First-principles data

compound	space group	functional	remark	result
ZnSiN2	P3m1	r2SCAN	-	calculated band gap 1.00 eV
In2NbSbO8	Cm	r2SCAN	doubtful	hole eff. mass (directional harmonic avg.) 6.181 m₀